| compound | space group | case | functional | result |
|---|---|---|---|---|
| Zr₃Ti₂Si₃ | Fmm2 | (011) surface plane | r²SCAN | surface energy 2.0 J/m2 |
| CsLa₅Ge₂Te₄ | P2₁/m | - | r²SCAN | formation energy -1.6 eV/atom |
| ScMoO₂ | C2/c | - | r²SCAN+U | bulk modulus 141 GPa |
| Cu₂₄AsSe₆S₅ | P1 | - | r²SCAN | magnetic moment 0.0 μB/atom |